DFT results

Calculations on CaAu₄Cd₂ (space group I4/mmm) with r2SCAN+SOC yield a DOS near EF (about ±0.2 eV) of 0.263 states/eV per atom.
Calculations on a (010) slab of Sc₆ZnAl₅ (space group Cmmm) (7.1 Å film) with r²SCAN yield a DOS near EF (about ±0.2 eV) of 0.858 states/eV per atom.
Calculations on a (001) slab of Ra₂AuO₃ (space group Immm) (13.4 Å film) with r2SCAN+SOC yield a DOS near EF (about ±0.2 eV) of 0.070 states/eV per atom.
Calculations on Sc₂AuGa₃ (space group P3m1) with PBEsol yield a DOS near EF (about ±0.2 eV) of 0.281 states/eV per atom, a G_Hill of 57.11 GPa, a VRH Young's modulus of 143.4 GPa, an elastic stiffness coefficient c11 of 189.2 GPa, an elastic stiffness coefficient c12 of 92.14 GPa and an elastic stiffness coefficient c13 of 51.54 GPa.